Calculated properties

Cu2ZnRuO4 (C2/c, no. 15) by r²SCAN => density 6.47 g/cm³, cohesive energy 4.36 eV/atom, states at Fermi level 0.049 per eV per atom
Cu9Si12CO32F6 (P-1, no. 2) by r2SCAN+U+rVV10 => density 3.64 g/cm³, energy above competing phases 13 meV/atom
MnAl3Ge (Pmm2, no. 25) by r²SCAN => density 4.30 g/cm³, energy above competing phases 30 meV/atom, cohesive energy 3.72 eV/atom, states at Fermi level 0.33 per eV per atom
RhNbF8 (C2/m) by r2SCAN+rVV10 => density 4.70 g/cm³, energy above competing phases 187 meV/atom, cohesive energy 4.53 eV/atom
MgSnSb2 (I-42d) by r2SCAN+rVV10 => density 4.67 g/cm³, energy above competing phases 21 meV/atom, cohesive energy 2.89 eV/atom
GaSnTaO6 (P6_322, no. 182) by r2SCAN+rVV10 => density 7.81 g/cm³, energy above competing phases 197 meV/atom, cohesive energy 5.83 eV/atom
Ti2Ni3Bi3 (Imm2) by r2SCAN+rVV10 => density 9.40 g/cm³, energy above competing phases 62 meV/atom, cohesive energy 4.27 eV/atom, states at Fermi level 0.46 per eV per atom
LaBiO2 (R-3m) by r2SCAN+rVV10 => density 7.51 g/cm³, energy above competing phases 128 meV/atom, cohesive energy 5.63 eV/atom, states at Fermi level 0.16 per eV per atom